Computed values

Compound & Space group & Functional & Remark & ΔH$_{f}$ [eV atom⁻¹] \\
\hline
InO$_{4}$W & No. 14 & HSE06 hybrid DFT & - & -1.8 \\
Ti4GaIn & P-6m2 & HSE06 hybrid DFT & - & -0.3 \\
Cu2InGaO4 & Pnnm & DFT-LDA & - & -1.5 \\
Al$_{4}$BaSr & No. 216 & MACE-MPA-0 (machine-learned potential) & - & -0.2 \\
C$_{3}$TaTiV & No. 44 & GGA-PBEsol & - & -0.7 \\
Hf$_{3}$ScTi$_{2}$ & No. 189 & MS2 & doubtful: it includes the strain energy of another functional's geometry & 0.0 \\
BaGeMg & No. 129 & HSE06 hybrid DFT & doubtful: it includes the strain energy of another functional's geometry & -0.6 \\
Al$_{6}$AsN$_{2}$P$_{2}$Sb & No. 1 & MACE-MPA-0 (machine-learned potential) & - & -0.6 \\
Ag$_{2}$PdS$_{2}$ & No. 36 & GGA-PBEsol & - & -0.2 \\
Ti4FeS4 & I4/m & PET-OMat-S (machine-learned potential) & - & -1.2 \\
SrCaPd2Zn & Imm2 & r2SCAN meta-GGA & - & -0.7 \\
H$_{6}$Li$_{2}$Pd & No. 225 & DFT-LDA & - & -0.4 \\
GaTaO4 & C2/m & r²SCAN+D3(BJ) & doubtful: it includes the strain energy of another functional's geometry & -2.7 \\
CNNbTa & No. 157 & GGA-PBEsol & - & -0.8 \\
CaO$_{8}$SrW$_{2}$ & No. 82 & GGA-PBEsol & - & -2.7 \\
CaAs2O6 & P-31m & r²SCAN-L & - & -1.8 \\